DFT results

compound & space group & case & functional & remark & electron work function [eV] \\
\hline
AgBaCuSb$_{2}$(1 0 0) slab & P4/nmm, tetragonal & d$_{slab}$ = 9.4 Å & r2SCAN meta-GGA & - & 3.93 \\
ordered Zr$_{0.5}$Ti$_{0.5}$C(11$\bar{2}$0) slab & R$\bar{3}$m, rhombohedral & d$_{slab}$ = 4.8 Å & r2SCAN+rVV10 & - & 3.75 \\
MnPt2Zn8 & Immm & (001) surface, 10.5 Å film & r2SCAN+rVV10 & not the ground state & 4.47 \\
Au$_{3}$CaSn$_{3}$(0 1 0) slab & P2$_{1}$/m, monoclinic & d$_{slab}$ = 7.0 Å & DFT-LDA & - & 4.29 \\
Co$_{3}$Ge$_{3}$PdSi(0 1 0) slab & Cm, monoclinic & d$_{slab}$ = 5.4 Å & HSE06 hybrid DFT & - & 4.76 \\
HfN$_{5}$Ti$_{2}$V$_{2}$(1 1 0) slab & I4/mmm, tetragonal & d$_{slab}$ = 8.5 Å & WC & - & 2.81 \\
HISeZr & R3m, rhombohedral & nanosheet, 3 ML & rev-vdW-DF2 & doubtful & 2.96 \\
Ag$_{2}$IrY$_{3}$(10$\bar{1}$0) slab & P$\bar{3}$m1, trigonal & d$_{slab}$ = 17.1 Å & vdW-DF3-opt2 & - & 3.58 \\
Al$_{5}$CoNiRu$_{3}$(1 1 0) slab & P4mm, tetragonal & d$_{slab}$ = 8.3 Å & r2SCAN meta-GGA & - & 4.78 \\
MgTiZn$_{2}$(1 1 0) slab & Fm$\bar{3}$m, cubic & d$_{slab}$ = 4.5 Å & DFT-LDA & - & 4.00 \\
PtTe & - & (101) slab, thickness: approx. 14 Å & BEEF-vdW & - & 4.95 \\
iridium oxide & - & (100) slab, thickness: approx. 9 Å & optB86b-vdW & - & 6.48 \\
FePt$_{5}$(1 1 0) slab & P4/mmm, tetragonal & d$_{slab}$ = 3.9 Å & DFT (PBEsol) & - & 5.61 \\
CoNiPt$_{2}$(1 1 0) slab & P4/mmm, tetragonal & d$_{slab}$ = 3.8 Å & r2SCAN meta-GGA & - & 5.25 \\
In2Sb2Se3Te3 & C2/m & sheet, 1 layer & r2SCAN+D4+SOC & doubtful & 5.42 \\
Ag3Te & P63/mmc & (0001) surface, 7.1 Å film & r2SCAN meta-GGA & - & 4.12 \\
Ir$_{5}$Nb$_{4}$Zn(1 0 1) slab & P4/mmm, tetragonal & d$_{slab}$ = 8.5 Å & DFT (PBEsol) & - & 4.29 \\
Cu$_{2}$P & - & (111) slab, thickness ~12 Å, Pd replacing the outermost Cu atoms & HISS+SOC & - & 4.65 \\
TaGa2Al & I4/mmm & (100) surface, 11.4 Å film & HSE03 & - & 4.29 \\
ScCoBN & P4/nmm & (100) surface, 9.9 Å film & DFT (PBEsol) & - & 4.12 \\
Ru3CuAl2 & P-3m1 & (10-10) surface, 10.9 Å film & r2SCAN meta-GGA & - & 4.70 \\
BaGeRhSr(11$\bar{2}$0) slab & R3m, rhombohedral & d$_{slab}$ = 4.3 Å & DFT (PBEsol) & - & 2.64 \\
CuIr$_{8}$(1 1 0) slab & I4/mmm, tetragonal & d$_{slab}$ = 17.2 Å & DFT (PBEsol) & - & 5.68 \\
TiVMo2N4 & P-6m2 & (11-20) surface, 5.6 Å film & r2SCAN+SOC & - & 3.68 \\